First-principles data

With HSE06 on r2SCAN geometries, we obtain for a Zn atom (neighbours O at 1.96, 1.96, 2.08 and 2.20 Å; H at 1.75 Å; nearest metal Ga at 2.84 Å; 1.75 Å from the defect) at an O vacancy holding two H (charge +1; as two H on metals; the missing O was bonded to 1 Ga and 2 Zn; nearest metals Zn at 1.7 Å, Zn at 2.6 Å, Ga at 3.5 Å, Zn at 3.5 Å and Zn at 3.5 Å) in a-InGaZnO4 (remark: a learned potential made the glass; the isotropic part lacks core polarization; this form is never the stable one in HSE06) an isotropic HFCC of ⁶⁷Zn of 35.4 MHz, a smallest-magnitude principal value of the ⁶⁷Zn hyperfine tensor of 23.9 MHz, a principal value of A(⁶⁷Zn) with the second-largest magnitude of 31.9 MHz and a principal ⁶⁷Zn hyperfine coupling constant of largest magnitude of 50.5 MHz.